Simulation summary

* Hg6TeSe5 (P1): DFT (PBEsol) V/N 26.1 Å³/atom
* MgScAl₆ (P4/mmm, #123): HSE06 hybrid DFT (remark: doubtful: it includes the strain energy of another functional's geometry) formation energy -0.23 eV per atom
* Sc₅Pb₄ (C2/m, #12): HSE06 hybrid DFT formation energy -0.47 eV per atom
* Ba4Te3S (Pm-3m): optB88-vdW V/N 41.4 Å³/atom
* Ca₄Sb₂S (I4̄2d, #122), +0.5% (001) biaxial strain: DFT (PBEsol) energy difference ΔE with respect to the unstrained lattice 0.376 meV atom⁻¹, average in-plane normal stress (+ tensile, − compressive) 0.507 GPa
* ZnCdSe₄ (P2₁/c, #14), shear strain of +2.25% between the [001] and [010] directions: r2SCAN meta-GGA harmonic mean of the directional hole effective masses 0.405 m_0, energy difference ΔE with respect to the unstrained lattice 1.124 meV atom⁻¹, shearing stress 0.705 GPa
* PbMgSeTe (Pmn21): r2SCAN meta-GGA (remark: doubtful) V/N 31.2 Å³/atom
* ScTe (P6₃/mmc, #194), +1.5% (101̄0) biaxial strain: MACE-MPA-0 (machine-learned potential) energy difference ΔE with respect to the unstrained lattice 3.367 meV atom⁻¹, average in-plane normal stress (+ tensile, − compressive) 1.394 GPa
* Fe₃GaN (Cmcm, #63): r2SCAN meta-GGA (remark: doubtful) lowest optical phonon frequency at Γ (imaginary shown as negative) 117.2 1/cm
* Nb3W6Ta2Mo (Immm): r2SCAN meta-GGA unit-cell edge length a 4.544 Å, lattice parameter b 9.092 Å, cell parameter along the c axis 9.630 Å, D_calc 15.36 g/cm³, mean distance to the closest neighbouring atom 2.769 Å, shortest Nb–neighbor distance in the first coordination shell 2.761 Å
* Th2CrSnN2As2 (P-4m2): r2SCAN meta-GGA calculated E_gap 0.00 eV
* Cu₂FeAlO₄ (P312, #149): rigid-ion Morse (force field) V/N 10.4 Å³/atom
* Ca₃Mn₂CoRu₃As₆ (F222, #22), using the Ca₃Mn₂CoRu₃P₆ cell parameters: DFT (PBEsol) net magnetic moment μ 0.12 Bohr magnetons per atom
* In₆PBi₂Sb₃ (Cm, #8): LAK calculated E_gap 0.00 eV
* Sr₃Ta₂ZrO₉ (P3̄m1, #164): HSE06 hybrid DFT lowest optical phonon frequency at Γ (imaginary shown as negative) 77.47 1/cm
* ScCo₂Ga₄ (R3̄m, #166): r2SCAN+rVV10 V/N 14.3 Å³/atom
* Ga₂B₂N₃Sb (R3m, #160): PET-OMAD-S (machine-learned potential) V/N 11.6 Å³/atom
* KSrBi (P4/nmm, #129): HSE06+BSE median of the optical transition energies 2.690 eV
* LuPd₅Al₄ (P4/mmm, #123): r2SCAN meta-GGA compression modulus 152 GPa
* FeAsSe (P2₁/c, #14): DFT (PBEsol) electron band mass 3.03 m_0
* Sr₂MgBr₆ (C2/m, #12): PET-MAD-S 1.6+D3(BJ) (machine-learned potential) (remark: without LO-TO splitting) highest optical phonon frequency at Γ 336 1/cm
* Rb2MgGeS4 (I-42m): DFT (PBEsol) (remark: without LO-TO splitting) highest optical phonon frequency at Γ 387 1/cm
* Na₅H₄F (R3̄m, #166), -1% (0001) biaxial strain: DD-r2SCANH calculated Eg^dir 7.207 eV
* MgHg₂Zn₃Te₆ (Pmm2, #25): HSE06 hybrid DFT V/N 31.8 Å³/atom